Computed values

| compound | space group | system | functional | remark | surface energy [J/m^2] | measured |
|---|---|---|---|---|---|---|
| hcp Pt(11-20) slab | No. 194 | 8.3 Å thin film | revPBE | doubtful: it includes the strain energy of another functional's geometry | 1.66 | Pt (Fm-3m): mean surface energy 2.28 J/m² (at the melting point) |